formula & symmetry & case & method & remark & result \\
\hline
Ge2Sn7C & R3m & - & r²SCAN & - & electronic density of states near the Fermi level (within about 0.2 eV) 0.167 states/eV per atom \\
tetragonal Pd$_2$ScSi$_2$ & I4/mmm & - & HISS & - & electronic density of states near the Fermi level (within about 0.2 eV) 0.393 states/eV per atom \\
B11 CuTi & - & +2.4% biaxial strain parallel to (100), zero out-of-plane strain & r2SCAN+D3(BJ)-ATM & - & electronic density of states near the Fermi level (within about 0.2 eV) 0.607 states/eV per atom; mean carrier speed at the Fermi energy 3.806 10⁵ m/s; energy relative to the unstrained structure 15.66 meV per atom; mean in-plane stress σ$_∥$ (positive = tensile) 7.010 GPa \\
orthorhombic InNi$_4$Sc & Cmmm & - & HSE03 & - & calculated band gap 0.00 eV \\
monoclinic CuGe$_2$P$_3$ & Cm & - & MACE-MPA-0 (machine-learned potential) & - & cell volume per atom 19.1 Å^3/atom \\
trigonal TiCrSiC$_3$ & P3m1 & - & HISS & - & highest spin magnetic moment among all atomic sites 2.257 μ_B \\
orthorhombic ordered SnS$_{0.25}$Se$_{0.75}$ & Pmmm & - & r²SCAN & - & cell volume per atom 26.5 Å^3/atom \\
orthorhombic TaLuN$_2$O & Ima2 & - & r²SCAN & - & E$_f$ -2.13 eV atom⁻¹ \\
SnSiO4 & P2/c & - & r²SCAN & - & a-axis length 4.471 angstrom; unit cell dimension b 5.376 angstrom; c-axis lattice parameter 4.826 angstrom; volumetric mass density 6.046 g/cm^3; nearest-neighbor distance averaged over all atoms 1.815 angstrom; lattice parameter β (conventional cell) 93.40 deg \\
monoclinic ordered AlP$_{0.6}$As$_{0.4}$ & Cm & - & PBEsol & - & wavenumber of the lowest-lying optical phonon at the Brillouin zone centre (negative if imaginary) 85.07 1/cm \\
rhombohedral GaS & R$\bar{3}$m & uniaxial strain ε = -1% along [0001] & rev-vdW-DF2 & - & energy relative to the unstrained structure 0.421 meV per atom; σ (uniaxial, tension positive) -0.405 GPa \\
orthorhombic Pd$_2$NiNb$_3$Ti$_6$ & Cmmm & - & PBEsol & doubtful: it relaxed to a cell whose proportions differ from the given one's by over 8% & E$_f$ -0.28 eV atom⁻¹ \\